First-principles data

Compound & Space group & Method & Result \\
\hline
rhombohedral BaSrBiSbO$_{6}$ & R3 & r2SCAN & average QTAIM atomic volume of Ba 22.7 Å3; average QTAIM atomic volume of Sr 17.6 Å3; average QTAIM atomic volume of Bi 16.7 Å3; average QTAIM atomic volume of Sb 9.0 Å3; average QTAIM atomic volume of O 14.5 Å3 \\
tetragonal Cs$_{2}$NaMnF$_{6}$ & I4/mmm & r2SCAN+U & average QTAIM atomic volume of Cs 30.7 Å3; average QTAIM atomic volume of Na 8.8 Å3; average QTAIM atomic volume of Mn 7.6 Å3; average QTAIM atomic volume of F 14.7 Å3 \\
orthorhombic Sr$_{2}$PtGe$_{3}$ & Fmmm & r2SCAN & average QTAIM atomic volume of Sr 19.5 Å3; average QTAIM atomic volume of Pt 30.4 Å3; average QTAIM atomic volume of Ge 25.9 Å3 \\
cubic thorium pyrophosphate & - & r2SCAN & average QTAIM atomic volume of Th 18.7 Å3; average QTAIM atomic volume of P 2.8 Å3; average QTAIM atomic volume of O 18.7 Å3 \\
cubic Sc$_{3}$Al$_{5}$O$_{12}$ & Ia-3d & r2SCAN & average QTAIM atomic volume of Sc 8.5 Å3; average QTAIM atomic volume of Al 3.3 Å3; average QTAIM atomic volume of O 13.1 Å3 \\
cubic perovskite BaFeO$_{3}$ & - & r2SCAN+U & average QTAIM atomic volume of Ba 19.8 Å3; average QTAIM atomic volume of Fe 7.1 Å3; average QTAIM atomic volume of O 11.7 Å3 \\
triclinic C$_{14}$H$_{10}$CdN$_{6}$S$_{2}$ & P-1 & r2SCAN+rVV10 & average QTAIM atomic volume of Cd 15.7 Å3; average QTAIM atomic volume of C 9.9 Å3; average QTAIM atomic volume of N 16.3 Å3; average QTAIM atomic volume of H 6.3 Å3; average QTAIM atomic volume of S 30.2 Å3 \\
orthorhombic PdPt$_{14}$As & Amm2 & r2SCAN & average QTAIM atomic volume of Pd 13.9 Å3; average QTAIM atomic volume of Pt 15.8 Å3; average QTAIM atomic volume of As 13.6 Å3 \\
RbK2Cu2Cl6 & C2/m & r2SCAN+U+rVV10 & average QTAIM atomic volume of Rb 28.1 Å3; average QTAIM atomic volume of K 20.8 Å3; average QTAIM atomic volume of Cu 14.7 Å3; average QTAIM atomic volume of Cl 33.2 Å3 \\
hexagonal La$_{2}$NiPdAs$_{2}$ & P-6m2 & r2SCAN & average QTAIM atomic volume of La 21.5 Å3; average QTAIM atomic volume of Ni 17.2 Å3; average QTAIM atomic volume of Pd 21.0 Å3; average QTAIM atomic volume of As 24.2 Å3 \\
orthorhombic Ag$_{5}$VS$_{4}$F$_{2}$ & Amm2 & r2SCAN & average QTAIM atomic volume of Ag 19.4 Å3; average QTAIM atomic volume of V 9.8 Å3; average QTAIM atomic volume of S 23.7 Å3; average QTAIM atomic volume of F 13.5 Å3 \\
C21H15BiO6 & R3 & r2SCAN+rVV10 & average QTAIM atomic volume of H 6.4 Å3; average QTAIM atomic volume of C 10.0 Å3; average QTAIM atomic volume of Bi 18.4 Å3; average QTAIM atomic volume of O 15.5 Å3 \\
monoclinic Fe$_{4}$CoIr & C2/m & r2SCAN & average QTAIM atomic volume of Fe 11.0 Å3; average QTAIM atomic volume of Co 11.9 Å3; average QTAIM atomic volume of Ir 18.0 Å3 \\
orthorhombic YPdGe & Imm2 & r2SCAN & average QTAIM atomic volume of Y 15.2 Å3; average QTAIM atomic volume of Pd 22.3 Å3; average QTAIM atomic volume of Ge 20.9 Å3 \\
triclinic Fe$_{2}$Cr$_{3}$O$_{12}$ & P-1 & r2SCAN+U & average QTAIM atomic volume of Fe 7.6 Å3; average QTAIM atomic volume of Cr 7.2 Å3; average QTAIM atomic volume of O 15.7 Å3 \\
Sc4Zr5 & I4/mmm & r2SCAN & average QTAIM atomic volume of Sc 16.1 Å3; average QTAIM atomic volume of Zr 30.0 Å3 \\
orthorhombic Li$_{2}$PbCuF$_{8}$ & Cmmm & r2SCAN+U & average QTAIM atomic volume of Li 3.1 Å3; average QTAIM atomic volume of Pb 12.8 Å3; average QTAIM atomic volume of Cu 9.2 Å3; average QTAIM atomic volume of F 14.1 Å3 \\
monoclinic Zr$_{2}$Ti$_{3}$Co$_{4}$ & P2$_{1}$/c & r2SCAN & average QTAIM atomic volume of Zr 14.8 Å3; average QTAIM atomic volume of Ti 10.6 Å3; average QTAIM atomic volume of Co 18.3 Å3 \\
hexagonal GdCd$_{2}$ & P6/mmm & r2SCAN & average QTAIM atomic volume of Gd 20.8 Å3; average QTAIM atomic volume of Cd 26.5 Å3 \\
La2Pd3AgSn4 & P-4m2 & r2SCAN & average QTAIM atomic volume of La 23.9 Å3; average QTAIM atomic volume of Pd 23.0 Å3; average QTAIM atomic volume of Ag 21.4 Å3; average QTAIM atomic volume of Sn 23.2 Å3 \\
orthorhombic Cu$_{2}$MnSe$_{4}$ & Imma & r2SCAN & average QTAIM atomic volume of Cu 13.3 Å3; average QTAIM atomic volume of Mn 10.3 Å3; average QTAIM atomic volume of Se 25.4 Å3 \\
orthorhombic BaMgGa & Pnma & r2SCAN & average QTAIM atomic volume of Ba 30.6 Å3; average QTAIM atomic volume of Mg 12.1 Å3; average QTAIM atomic volume of Ga 46.1 Å3 \\
cubic Sr$_{4}$Ru$_{6}$O$_{18}$F & I23 & r2SCAN & average QTAIM atomic volume of Sr 17.3 Å3; average QTAIM atomic volume of Ru 9.5 Å3; average QTAIM atomic volume of O 12.9 Å3; average QTAIM atomic volume of F 17.6 Å3 \\
Pu2I5 & C2/c & r2SCAN+U & average QTAIM atomic volume of Pu 24.4 Å3; average QTAIM atomic volume of I 44.6 Å3 \\